DFT results

## InMg2AgSe4 [I-42m, tetragonal]
r2SCAN+rVV10 results
incompressibility: 52 GPa